Compound  Case  Theory  Remark  Result
H-terminated Si(001)-(2×1) except at the reaction site  reaction Si3H8(g) → SiH(SiH3)2* + H* (dissociative adsorption) at the two atoms of one dimer (bare Si and bare Si), slab model with a 2.36 nm² lateral cell  transition-state theory on r²SCAN+rVV10  this method missed its lab check on barriers  log rate (base 10, s⁻¹ per free site) with the gas at 1 Torr as the initial state, at 400 °C 2.9; log rate (base 10, s⁻¹ per free site) with the gas at 1 Torr as the initial state, at 600 °C 2.4; log rate (base 10, s⁻¹ per free site) with the gas at 1 Torr as the initial state, at 800 °C 2.2; log rate (base 10, s⁻¹ per free site) with the gas at 1 Torr as the initial state, at 1000 °C 2.1; common logarithm of the rate constant in s⁻¹ for the adsorbed reactant to cross the barrier at 400 °C 11.4; common logarithm of the rate constant in s⁻¹ for the adsorbed reactant to cross the barrier at 600 °C 11.8
otherwise H-covered Ge(001)-2×1  reaction Si2H6(g) → SiH3* + SiH3* (dissociative adsorption) at the two atoms of one dimer (bare Ge and bare Ge), 2.56 nm² cell  transition-state theory on r²SCAN+rVV10  this method missed its lab check on barriers  log rate (base 10, s⁻¹ per free site) with the gas at 1 Torr as the initial state, at 300 °C 1.6; log rate (base 10, s⁻¹ per free site) with the gas at 1 Torr as the initial state, at 400 °C 1.6; log rate (base 10, s⁻¹ per free site) with the gas at 1 Torr as the initial state, at 500 °C 1.6; common logarithm of the rate constant in s⁻¹ for the adsorbed reactant to cross the barrier at 300 °C 8.7; common logarithm of the rate constant in s⁻¹ for the adsorbed reactant to cross the barrier at 400 °C 9.1; common logarithm of the rate constant in s⁻¹ for the adsorbed reactant to cross the barrier at 500 °C 9.5
otherwise H-covered GaN(0001)  reaction NH3(g) + CH3* → NH2* + CH4(g) (exchange with a surface group; the molecule's H atom bonds to the surface group's C atom, and the rest of the molecule stays on the surface) at a surface Ga atom, H on three top atoms in four, a neighbouring Ga bears H, 1.05 nm² cell  transition-state theory on RPBE//r²SCAN+rVV10  not checked against measurements  log rate (base 10, s⁻¹ per free site) with the gas at 1 Torr as the initial state, at 700 °C -0.1; log rate (base 10, s⁻¹ per free site) with the gas at 1 Torr as the initial state, at 900 °C 0.3; log rate (base 10, s⁻¹ per free site) with the gas at 1 Torr as the initial state, at 1100 °C 0.6; common logarithm of the rate constant in s⁻¹ for the adsorbed reactant to cross the barrier at 700 °C 6.0; common logarithm of the rate constant in s⁻¹ for the adsorbed reactant to cross the barrier at 900 °C 7.2; common logarithm of the rate constant in s⁻¹ for the adsorbed reactant to cross the barrier at 1100 °C 8.1
hydroxylated α-cristobalite SiO₂(101) with 4.9 single silanols per nm²  reaction O-SiH2I* + O3 → O-SiHI(OOOH)* (oxidant's insertion; following O-H* + SiH2I2 → O-SiH2I* + HI; the grafted Si is bonded to one O of the surface), slab model with a 1.63 nm² lateral cell  transition-state theory on rev-vdW-DF2//r²SCAN+rVV10  not checked against measurements; its electronic state is in doubt; one determinant describes ozone poorly  log rate (base 10, s⁻¹ per free site) with the gas at 1 Torr as the initial state, at 100 °C 3.1; log rate (base 10, s⁻¹ per free site) with the gas at 1 Torr as the initial state, at 200 °C 2.9; log rate (base 10, s⁻¹ per free site) with the gas at 1 Torr as the initial state, at 300 °C 2.8; log rate (base 10, s⁻¹ per free site) with the gas at 1 Torr as the initial state, at 400 °C 2.8; common logarithm of the rate constant in s⁻¹ for the adsorbed reactant to cross the barrier at 100 °C 9.2; common logarithm of the rate constant in s⁻¹ for the adsorbed reactant to cross the barrier at 200 °C 10.0
β-phase Si₃N₄(0001) with surface group densities of 6.0 nm⁻² (NH₂) and 6.0 nm⁻² (NH)  reaction N-AlMeCl* + NH3 → N-AlCl(NH2)* + CH4 (co-reactant's ligand exchange; following N-H* + AlMe2Cl → N-AlMeCl* + CH4; the grafted Al is bonded to one N and two NH2 of the surface), slab model with a 1.50 nm² lateral cell  transition-state theory on RPBE//r²SCAN+rVV10  r2SCAN+rVV10 missed its lab check on barriers  log rate (base 10, s⁻¹ per free site) with the gas at 1 Torr as the initial state, at 100 °C -13.0; log rate (base 10, s⁻¹ per free site) with the gas at 1 Torr as the initial state, at 200 °C -9.5; log rate (base 10, s⁻¹ per free site) with the gas at 1 Torr as the initial state, at 300 °C -7.2; log rate (base 10, s⁻¹ per free site) with the gas at 1 Torr as the initial state, at 400 °C -5.6
HfF4(100)  ligand transfer F* + SiCl2(CH3)2 → Cl* + SiFCl(CH3)2, which hands Cl to a top Hf atom (originally bonded to 6 F), 1.52 nm² cell  transition-state theory on RPBE//r²SCAN+rVV10  r2SCAN+rVV10 missed its lab check on barriers  lg(r/s⁻¹) per free surface site at 150 °C, starting from the gas at a pressure of 1 Torr -15.8; lg(r/s⁻¹) per free surface site at 250 °C, starting from the gas at a pressure of 1 Torr -12.8; lg(r/s⁻¹) per free surface site at 350 °C, starting from the gas at a pressure of 1 Torr -10.8
hydrogen-covered germanium (001) 2×1 surface  reaction PH3(g) + H* → PH2* + H2(g) (exchange with a surface group; the two bonds swap partners) at a surface Sn atom next to Ge, slab model with a 2.56 nm² lateral cell  transition-state theory on ωB97M-V//r²SCAN+rVV10 with a CCSD(T) cluster correction  not checked against measurements  log rate (base 10, s⁻¹ per free site) with the gas at 1 Torr as the initial state, at 300 °C -13.4; log rate (base 10, s⁻¹ per free site) with the gas at 1 Torr as the initial state, at 400 °C -10.9; log rate (base 10, s⁻¹ per free site) with the gas at 1 Torr as the initial state, at 500 °C -9.1; common logarithm of the rate constant in s⁻¹ for the adsorbed reactant to cross the barrier at 300 °C -6.1; common logarithm of the rate constant in s⁻¹ for the adsorbed reactant to cross the barrier at 400 °C -3.4
hydroxylated β-Ga₂O₃(010) surface (5.8 terminal OH nm⁻², 5.8 bridging OH nm⁻²)  reaction O-H* + ZnMe2 → O-ZnMe* + CH4 (first ligand exchange), slab model with a 1.37 nm² lateral cell  transition-state theory on HSE06-D3(BJ)//r²SCAN+rVV10  r2SCAN+rVV10 missed its lab check on barriers  log rate (base 10, s⁻¹ per free site) with the gas at 1 Torr as the initial state, at 400 °C 4.6; common logarithm of the rate constant in s⁻¹ for the adsorbed reactant to cross the barrier at 100 °C 9.3; common logarithm of the rate constant in s⁻¹ for the adsorbed reactant to cross the barrier at 200 °C 10.1; common logarithm of the rate constant in s⁻¹ for the adsorbed reactant to cross the barrier at 300 °C 10.6; common logarithm of the rate constant in s⁻¹ for the adsorbed reactant to cross the barrier at 400 °C 11.0
H-terminated Si(001)-(2×1) apart from the reaction site, with one P atom in the nearest equivalent top-layer site not bonded to the reaction site  reaction SiH2Cl2(g) → SiH2Cl* + Cl* (dissociative adsorption) at the two atoms of one dimer (bare Si and bare Si), hydrogen-free phosphorus atom, 2.36 nm² lateral cell  transition-state theory on HSE06-D3(BJ)//r²SCAN+rVV10  r2SCAN+rVV10 missed its lab check on barriers  log rate (base 10, s⁻¹ per free site) with the gas at 1 Torr as the initial state, at 400 °C 4.5; log rate (base 10, s⁻¹ per free site) with the gas at 1 Torr as the initial state, at 600 °C 3.8; log rate (base 10, s⁻¹ per free site) with the gas at 1 Torr as the initial state, at 800 °C 3.4; log rate (base 10, s⁻¹ per free site) with the gas at 1 Torr as the initial state, at 1000 °C 3.2
Si0.5Ge0.5(100)-(2×1), with one H on each dimer atom  etch step (*GeH)(*Si)2SiH + HCl(g) → (*GeH)(*Si)SiHCl + *SiH (HCl breaking the Si-Si back bond), at the Si that starts bonded to H at 1.49, Si at 2.35, Si at 2.36 and Ge at 2.46 Å, whose 2.36 Å bond breaks, 1.22 nm² cell  transition-state theory on r²SCAN+rVV10  this method missed its lab check on barriers; a lower path may exist; one random arrangement of the alloy  log10 of the rate of passage through the TS in s⁻¹ per free site from the gas-phase reactant at 1 Torr and 25 °C -16.5; log10 of the rate of passage through the TS in s⁻¹ per free site from the gas-phase reactant at 1 Torr and 250 °C -8.0; log10 of the rate of passage through the TS in s⁻¹ per free site from the gas-phase reactant at 1 Torr and 600 °C -3.4; log10 of the rate constant in s⁻¹ for passage from the adsorbed state through the TS at 25 °C -10.0; log10 of the rate constant in s⁻¹ for passage from the adsorbed state through the TS at 250 °C -0.6
hydroxylated wurtzite ZnO(0001) with 5.6 bridging OH/nm²  reaction O-ZnEt* + O3 → O-Zn(CH2CH2-OOOH)* (oxidant's insertion; following O-H* + ZnEt2 → O-ZnEt* + C2H6; the grafted Zn is bonded to one O and one OH of the surface), slab model with a 1.08 nm² lateral cell  transition-state theory on RPBE//r²SCAN+rVV10  not checked against measurements; a higher saddle may lie on the way; a spin crossing wasn't calculated; one determinant describes ozone poorly; the polar slab has an unscreened field  log rate (base 10, s⁻¹ per free site) with the gas at 1 Torr as the initial state, at 300 °C 2.4; log rate (base 10, s⁻¹ per free site) with the gas at 1 Torr as the initial state, at 400 °C 2.4
H-terminated Si₀.₇₅Ge₀.₂₅(001)-(2×1) at the in-plane lattice parameter of Si (−1.0% strain)  reaction Si3H8(g) + H* → SiH3* + Si2H6(g) (exchange with a surface group; the molecule's Si atom gives one of its own H atoms to the leaving group, and takes the surface's) at a surface Si atom, slab model with a 2.36 nm² lateral cell  transition-state theory on rev-vdW-DF2//r²SCAN+rVV10  not checked against measurements; one random arrangement of the alloy  log rate (base 10, s⁻¹ per free site) with the gas at 1 Torr as the initial state, at 400 °C -8.8; log rate (base 10, s⁻¹ per free site) with the gas at 1 Torr as the initial state, at 600 °C -6.4; log rate (base 10, s⁻¹ per free site) with the gas at 1 Torr as the initial state, at 800 °C -4.8; log rate (base 10, s⁻¹ per free site) with the gas at 1 Torr as the initial state, at 1000 °C -3.7; common logarithm of the rate constant in s⁻¹ for the adsorbed reactant to cross the barrier at 400 °C 0.1; common logarithm of the rate constant in s⁻¹ for the adsorbed reactant to cross the barrier at 600 °C 3.1